Relaxed structures from a DFT study of the aqueous cleavage of the Ge-Ge bond of Ge(GeH3)(OH)2-GeH3 (a cluster model of germanium) by water; 1 further explicit water

They can include metastable forms and fragments. Learned potentials proposed many of the starting structures.

The reactants' complex (3 Ge, 12 H and 4 O atoms, singlet), relaxed in B3LYP-D4 in a continuum of water:
19
pbc="F F F"
O 0.062 -1.703 0.081
Ge -0.473 -0.068 0.758
O -1.693 0.565 -0.432
Ge -1.705 -0.417 2.838
Ge 1.584 1.25 0.645
O -0.225 1.108 -2.727
O 0.914 -1.38 -2.497
H -0.621 -2.386 0.181
H -1.238 0.827 -1.268
H -2.885 -1.372 2.579
H -0.761 -1.032 3.886
H -2.234 0.935 3.35
H 2.394 1.068 1.942
H 2.429 0.786 -0.555
H 1.221 2.736 0.476
H 0.441 1.779 -2.513
H 0.263 0.247 -2.7
H 0.643 -1.565 -1.562
H 1.883 -1.377 -2.48

The products' complex (3 Ge, 12 H and 4 O atoms, singlet), relaxed in B3LYP-D4 in a continuum of water:
19
pbc="F F F"
O 0.38 2.549 0.185
Ge -0.154 1.419 -1.119
O -0.48 2.698 -2.348
Ge -2.038 -0.047 -0.603
Ge 0.621 -0.704 2.566
O 1.314 0.574 -1.725
O 1.269 -2.113 -1.05
H 0.623 2.07 0.994
H -0.873 2.335 -3.157
H -2.777 -0.322 -1.922
H -2.953 0.682 0.392
H -1.499 -1.35 0
H -0.719 0.045 2.657
H 0.381 -2.125 2.027
H 1.264 -0.784 3.963
H 1.563 0.05 1.612
H 1.312 -0.383 -1.479
H 2.12 -2.401 -0.683
H 0.647 -2.194 -0.308

An intermediate (3 Ge, 12 H and 4 O atoms, singlet), relaxed in B3LYP-D4 in a continuum of water:
19
pbc="F F F"
O 0.761 1.879 0.635
Ge -0.179 1.376 -0.786
O -0.142 2.875 -1.755
Ge -2.242 0.077 -0.562
Ge 0.354 -1.33 2.337
O 1.167 0.362 -1.705
O 1.702 -1.784 -0.646
H 0.63 1.264 1.389
H -0.803 2.875 -2.467
H -1.875 -1.367 -0.913
H -3.237 0.689 -1.555
H -2.691 0.239 0.892
H 0.248 0.23 2.717
H -1.124 -1.67 2.831
H 1.068 -1.731 3.709
H 1.431 -0.61 -1.252
H 0.985 0.221 -2.652
H 2.658 -1.873 -0.497
H 1.289 -1.721 0.281
